Formula, Method, Result, expt.
Si/Si1−xGex (x = 0.25) heterostructure (substrate: Si0.75Ge0.25(001)), HSE06 + SOC, CBO (second layer − the first layer) 0.202 eV; VBO (first layer − the second layer) -0.143 eV; computed bandgap of the first layer 0.961 eV; computed bandgap of the second layer 1.020 eV, "the interface of Si with Si0.75Ge0.25: conduction band offset 0.02 eV (Si0.75Ge0.25's edge is the higher, film, SiGe compressively strained on unstrained Si, type II, heavily doped, uncertainty at least 60 meV, X-ray photoelectron spectroscopy); the interface of Si0.75Ge0.25 with Si: valence band offset 0.13 eV (Si0.75Ge0.25's edge is the higher)"
InxGa1−xN (x = 0.125)/InxAl1−xN (x = 0.1875) heterostructure (substrate: GaN(10−10)), HSE06 + SOC, CBO (second layer − the first layer) 0.537 eV; computed bandgap of the first layer 2.769 eV; computed bandgap of the second layer 3.589 eV, -
AlAs0.25Sb0.75/In0.375Al0.625As0.5625Sb0.4375 on AlAs0.25Sb0.75(001), HSE06 + SOC, CBO (second layer − the first layer) -0.244 eV; VBO (first layer − the second layer) 0.016 eV; computed bandgap of the first layer 1.473 eV; computed bandgap of the second layer 1.245 eV, -
AlxGa1−xSb (x = 0.125)/GaAs1−xSbx (x = 0.6875) heterostructure (substrate: InAs(001)), HSE06 + SOC, CBO (second layer − the first layer) -0.398 eV; VBO (first layer − the second layer) 0.017 eV; computed bandgap of the first layer 0.733 eV; computed bandgap of the second layer 0.353 eV, -
InxAl1−xP (x = 0.0625)/GaAs1−xPx (x = 0.125) heterostructure (substrate: GaP(001)), HSE06 + SOC, CBO (second layer − the first layer) 0.574 eV; VBO (first layer − the second layer) -1.161 eV; computed bandgap of the first layer 2.150 eV; computed bandgap of the second layer 1.563 eV, -
Si1−xGex (x = 0.4375)/Ge heterostructure (substrate: Si0.5Ge0.5(001)), HSE06 + SOC, CBO (second layer − the first layer) 0.291 eV; VBO (first layer − the second layer) -0.565 eV; computed bandgap of the first layer 0.955 eV; computed bandgap of the second layer 0.681 eV, -
β-AlInxGa1−xO3 (x = 0.5)/β-(InxGa1−x)2O3 (x = 0.25) heterostructure (substrate: β-In0.5Ga1.5O3(001)), a dielectric-dependent hybrid + SOC, CBO (second layer − the first layer) -0.373 eV; computed bandgap of the first layer 4.989 eV; computed bandgap of the second layer 4.404 eV, -
Hg0.625Cd0.375S0.9375Se0.0625/Hg0.5Cd0.5S on InP(001), HSE06 + SOC, CBO (second layer − the first layer) 0.156 eV; VBO (first layer − the second layer) 0.112 eV; computed bandgap of the first layer 0.893 eV; computed bandgap of the second layer 1.161 eV, -
AlP/GaAs1−xPx (x = 0.5) heterostructure (substrate: Al0.125Ga0.875P(001)), HSE06 + SOC, CBO (second layer − the first layer) 0.603 eV; VBO (first layer − the second layer) -0.991 eV; computed bandgap of the first layer 2.211 eV; computed bandgap of the second layer 1.824 eV, -
Hg0.0625Mg0.9375Se/Zn0.3125Cd0.6875Se on InP(001), HSE06 + SOC, CBO (second layer − the first layer) -0.861 eV; VBO (first layer − the second layer) -0.712 eV; computed bandgap of the first layer 3.130 eV; computed bandgap of the second layer 1.556 eV, -
Zn0.3125Cd0.6875S0.0625Se0.5625Te0.375/Hg0.625Cd0.375Se0.875Te0.125 heterostructure (substrate: GaSb(001)), HSE06 + SOC, CBO (second layer − the first layer) -0.994 eV; VBO (first layer − the second layer) -0.162 eV; computed bandgap of the first layer 1.320 eV; computed bandgap of the second layer 0.164 eV, -
InAs1−xSbx (x = 0.5)/AlxGa1−xSb (x = 0.0625) heterostructure (substrate: GaSb(001)), HSE06 + SOC, CBO (second layer − the first layer) 0.628 eV; VBO (first layer − the second layer) -0.063 eV; computed bandgap of the first layer 0.074 eV; computed bandgap of the second layer 0.640 eV, -
In0.25Ga0.75As0.1875Sb0.8125/InAs heterostructure (substrate: InAs(001)), HSE06 + SOC, CBO (second layer − the first layer) -0.607 eV; VBO (first layer − the second layer) 0.562 eV; computed bandgap of the first layer 0.344 eV; computed bandgap of the second layer 0.300 eV, -
InxAl1−xSb (x = 0.75)/InxAl1−xSb (x = 0.9375) heterostructure (substrate: In0.9375Al0.0625Sb(001)), HSE06 + SOC, CBO (second layer − the first layer) -0.193 eV; VBO (first layer − the second layer) -0.037 eV; computed bandgap of the first layer 0.424 eV; computed bandgap of the second layer 0.193 eV, -
Zn0.9375Mg0.0625Se/CdSe on InP(001), HSE06 + SOC, CBO (second layer − the first layer) -0.756 eV; VBO (first layer − the second layer) -0.028 eV; computed bandgap of the first layer 2.088 eV; computed bandgap of the second layer 1.304 eV, -
Zn0.125Cd0.6875Mg0.1875S/ZnSe heterostructure (substrate: GaAs(110)), HSE06 + SOC, CBO (second layer − the first layer) 0.398 eV; VBO (first layer − the second layer) -0.637 eV; computed bandgap of the first layer 2.556 eV; computed bandgap of the second layer 2.318 eV, -
In0.1875Al0.8125As0.875Sb0.125/In0.5Al0.3125Ga0.1875As heterostructure (substrate: InP(001)), HSE06 + SOC, CBO (second layer − the first layer) -0.512 eV; VBO (first layer − the second layer) -0.052 eV; computed bandgap of the first layer 1.677 eV; computed bandgap of the second layer 1.114 eV, -
Al0.5625Ga0.4375Sb/AlSb on AlSb(001), HSE06 + SOC, CBO (second layer − the first layer) 0.104 eV; VBO (first layer − the second layer) 0.227 eV; computed bandgap of the first layer 1.212 eV; computed bandgap of the second layer 1.543 eV, -
AlxGa1−xSb (x = 0.625)/AlSb heterostructure (substrate: AlSb(001)), HSE06 + SOC, CBO (second layer − the first layer) 0.064 eV; VBO (first layer − the second layer) 0.193 eV; computed bandgap of the first layer 1.286 eV; computed bandgap of the second layer 1.543 eV, -
GaSb/In0.0625Al0.625Ga0.3125Sb heterostructure (substrate: GaSb(001)), HSE06 + SOC, CBO (second layer − the first layer) 0.438 eV; VBO (first layer − the second layer) 0.248 eV; computed bandgap of the first layer 0.589 eV; computed bandgap of the second layer 1.276 eV, -
InxGa1−xN (x = 0.25)/GaN heterostructure (substrate: ZnO(0001)), HSE06 + SOC, CBO (second layer − the first layer) 0.573 eV; computed bandgap of the first layer 2.291 eV; computed bandgap of the second layer 3.036 eV, -
AlAs1−xSbx (x = 0.375)/GaAs heterostructure (substrate: AlP0.5625Sb0.4375(001)), HSE06 + SOC, CBO (second layer − the first layer) -0.353 eV; VBO (first layer − the second layer) -0.109 eV; computed bandgap of the first layer 1.462 eV; computed bandgap of the second layer 1.000 eV, -
Si1−xGex (x = 0.1875)/Si0.9375Ge0.03125Sn0.03125 heterostructure (substrate: Si(001)), HSE06 + SOC, CBO (second layer − the first layer) -0.058 eV; VBO (first layer − the second layer) 0.026 eV; computed bandgap of the first layer 0.980 eV; computed bandgap of the second layer 0.948 eV, -
AlxGa1−xAs (x = 0.375)/Al0.75Ga0.25As0.9375Sb0.0625 heterostructure (substrate: GaAs(110)), HSE06 + SOC, CBO (second layer − the first layer) -0.102 eV; VBO (first layer − the second layer) 0.060 eV; computed bandgap of the first layer 1.811 eV; computed bandgap of the second layer 1.768 eV, -